When the reaction N-H* + NiCp2 → N-Ni(C5H5)* + CpH (NiCp2 = bis(cyclopentadienyl)nickel) on a-Si₃N₄ with 4.3 NH₂/nm² and 4.3 NH/nm² (1.16 nm² supercell) is calculated with r2SCAN+rVV10 (remark: its edge-sharing tetrahedra may be unusually reactive; one patch of a glass that a learned potential made; the slab has a lower form), the Ni–N bond length of the newly formed bond in the product is 1.81 angstrom.